First-principles data

LAK on r2SCAN geometries gives an O atom (bonded to 2 Ga and 1 Zn; to 3 Ga without the defect; 3.99 Å from the defect) at interstitial H (charge -1; as a hydroxyl; nearest metals Zn at 2.2 Å, Zn at 2.3 Å, Zn at 2.4 Å, Zn at 2.5 Å and Zn at 2.8 Å) in amorphous Ga-Zn oxide (Ga:Zn = 1:1) (remark: such values missed their lab check; a learned potential made the glass; metals trap two of the electrons; includes a lasting rearrangement of the glass) a ¹⁷O quadrupolar coupling constant C_Q of -4.07 MHz.
r2SCAN meta-GGA predicts that an O atom (bonded to 3 In and 1 Ga at 1.88 to 2.44 Å) in In-Ga-O in the amorphous phase (In:Ga at. ratio 1:5) (defect-free, quenched sample 7) (remark: such values missed their lab check; a learned potential made the glass) has a ¹⁷O quadrupolar coupling constant C_Q of 3.16 MHz and a quadrupolar asymmetry of 0.59.
LAK on r2SCAN geometries gives an O atom (bonded to 2 Ga and 1 Zn; 3.75 Å from the defect) at an O vacancy (charge 0; the missing O was bonded to 3 Ga; nearest metals Ga at 1.5 Å, Ga at 1.8 Å, Ga at 2.4 Å, Zn at 3.2 Å and Ga at 3.5 Å) in Ga-Zn-O in the amorphous phase (Ga:Zn at. ratio 5:1) (remark: such values missed their lab check; a learned potential made the glass) a ¹⁷O quadrupolar coupling constant C_Q of 5.94 MHz.
LAK on r2SCAN geometries gives an O atom (bonded to 2 Ga and 1 Zn; 3.96 Å from the defect) (the higher in coupling of 2 such) at interstitial H (charge -1; as a hydroxyl; nearest metals Ga at 2.5 Å, Zn at 2.5 Å, In at 3.0 Å, In at 3.0 Å and Ga at 3.0 Å) in amorphous mixed oxide of indium, gallium and zinc in the atomic proportions 1:3:6 (remark: such values missed their lab check; a learned potential made the glass; it may ionize in a larger cell; metals trap two of the electrons, and in HSE06 such forms are almost never as stable as charge +1) a ¹⁷O quadrupolar coupling constant C_Q of 5.06 MHz.
LAK on r2SCAN geometries predicts that an O atom (bonded to 2 Ga and 1 Zn; 3.45 Å from the defect) at an O vacancy holding one H (charge +1; as H on metal; the missing O was bonded to 3 Ga; nearest metals Ga at 1.8 Å, Ga at 1.9 Å, Ga at 2.8 Å, Ga at 3.5 Å and Ga at 3.7 Å) in amorphous Ga-Zn oxide (Ga:Zn = 2:1) (remark: such values missed their lab check; a learned potential made the glass; includes a lasting rearrangement of the glass) has a ¹⁷O quadrupolar coupling constant C_Q of -4.97 MHz.
r2SCAN meta-GGA predicts that an O atom (bonded to 4 Zn at 1.92 to 2.04 Å) in In-Zn-O in the amorphous phase (In:Zn at. ratio 1:3) (defect-free, quenched sample 6) (remark: such values missed their lab check; a learned potential made the glass) has a ¹⁷O quadrupolar coupling constant C_Q of -1.49 MHz and a quadrupolar asymmetry of 0.01.
r2SCAN meta-GGA predicts that an O atom (bonded to 2 Ga and 1 Zn; 3.74 Å from the defect) at an O vacancy with one H 3.7 Å away (charge +1; as H on metal; the missing O was bonded to 3 In and 2 Zn; the metals nearest to the vacant site are Zn at 2.2 Å, In at 2.2 Å, In at 2.3 Å, In at 2.5 Å and Zn at 2.5 Å) in amorphous In-Ga-Zn oxide (In:Ga:Zn = 2:1:3) (remark: such values missed their lab check; a learned potential made the glass) has a ¹⁷O quadrupolar coupling constant C_Q of 5.32 MHz and a quadrupolar asymmetry of 0.21.
LAK on r2SCAN geometries predicts that an O atom (bonded to 2 Ga and 1 Zn; 2.79 Å from the defect) at an O vacancy with one H 3.2 Å away (charge -1; as H on metal; the missing O was bonded to 1 In, 1 Ga and 2 Zn; the metals nearest to the vacant site are Ga at 1.5 Å, In at 1.9 Å, Zn at 2.2 Å, In at 3.0 Å and In at 3.6 Å) in amorphous In-Ga-Zn oxide (In:Ga:Zn = 2:1:2) (remark: such values missed their lab check; a learned potential made the glass; metals trap two of the electrons, and in HSE06 such forms are almost never as stable as charge +1) has a ¹⁷O quadrupolar coupling constant C_Q of 4.66 MHz.
r2SCAN meta-GGA predicts that an O atom (bonded to 2 In, 1 Ga and 1 Zn; 3.19 Å from the defect) at an O vacancy (charge 0; the missing O was bonded to 1 In and 2 Zn; nearest metals Zn at 1.6 Å, Zn at 1.6 Å, In at 2.1 Å, Zn at 2.8 Å and In at 3.0 Å) in amorphous In-Ga-Zn oxide (In:Ga:Zn = 1:1:2) (remark: such values missed their lab check; a learned potential made the glass) has a ¹⁷O quadrupolar coupling constant C_Q of 2.30 MHz and a quadrupolar asymmetry of 0.69.
HSE06 on r2SCAN geometries predicts that an O atom (bonded to 3 In at 2.07 to 2.12 Å) in amorphous mixed oxide of indium, gallium and zinc in the atomic proportions 1:2:1 (defect-free, quenched sample 6) (remark: such values missed their lab check; a learned potential made the glass) has a ¹⁷O quadrupolar coupling constant C_Q of 5.18 MHz.
HSE06 on r2SCAN geometries predicts that an O atom (bonded to 2 In and 2 Zn at 1.95 to 2.44 Å) in In-Zn-O in the amorphous phase (In:Zn at. ratio 1:5) (defect-free, quenched sample 6) (remark: such values missed their lab check; a learned potential made the glass) has a ¹⁷O quadrupolar coupling constant C_Q of -2.16 MHz.
LAK on r2SCAN geometries predicts that an O atom (bonded to 2 In and 1 Ga; 3.94 Å from the defect) at an O vacancy holding two H (charge 0; as two H on metals; the missing O was bonded to 1 In, 1 Ga and 1 Zn; nearest metals Zn at 2.1 Å, Ga at 2.2 Å, In at 2.6 Å, Ga at 2.8 Å and Zn at 3.1 Å) in amorphous mixed oxide of indium, gallium and zinc in the atomic proportions 1:4:1 (remark: such values missed their lab check; a learned potential made the glass) has a ¹⁷O quadrupolar coupling constant C_Q of 5.08 MHz.
r2SCAN meta-GGA gives an O atom (bonded to 2 In, 1 Ga and 1 Zn; to 1 In, 1 Ga and 1 Zn without the defect; 3.62 Å from the defect) at interstitial H (charge -1; as a hydroxyl; nearest metals In at 2.6 Å, In at 2.6 Å, In at 2.6 Å, Ga at 2.7 Å and Zn at 2.9 Å) in amorphous mixed oxide of indium, gallium and zinc in the atomic proportions 5:1:6 (remark: such values missed their lab check; a learned potential made the glass; it may ionize in a larger cell; metals trap two of the electrons, and in HSE06 such forms are almost never as stable as charge +1; includes a lasting rearrangement of the glass) a ¹⁷O quadrupolar coupling constant C_Q of 1.42 MHz and a quadrupolar asymmetry of 0.56.
r2SCAN meta-GGA gives an O atom (bonded to 2 Ga and 2 Zn; 3.63 Å from the defect) at an O vacancy holding one H (charge -1; as H on metal; the missing O was bonded to 1 Ga and 2 Zn; nearest metals Zn at 1.5 Å, Ga at 1.6 Å, Zn at 1.9 Å, Ga at 3.2 Å and Zn at 3.2 Å) in Ga-Zn-O in the amorphous phase (Ga:Zn at. ratio 1:2) (remark: such values missed their lab check; a learned potential made the glass; metals trap two of the electrons, and in HSE06 such forms are almost never as stable as charge +1; the sign means little, as η is near 1) a ¹⁷O quadrupolar coupling constant C_Q of -1.81 MHz and a quadrupolar asymmetry of 0.97.
LAK on r2SCAN geometries gives an O atom (bonded to 3 Ga; 3.96 Å from the defect) at an O vacancy holding one H (charge +1; as H on metal; the missing O was bonded to 3 Ga; nearest metals Ga at 2.0 Å, Ga at 2.0 Å, Ga at 2.2 Å, Ga at 3.1 Å and Ga at 3.3 Å) in amorphous Ga2O3 (remark: such values missed their lab check; a learned potential made the glass) a ¹⁷O quadrupolar coupling constant C_Q of 5.35 MHz.
HSE06 on r2SCAN geometries gives an O atom (bonded to 3 In at 2.12 to 2.16 Å) in amorphous mixed oxide of indium, gallium and zinc in the atomic proportions 2:3:1 (defect-free, quenched sample 8) (remark: such values missed their lab check; a learned potential made the glass) a ¹⁷O quadrupolar coupling constant C_Q of 5.49 MHz.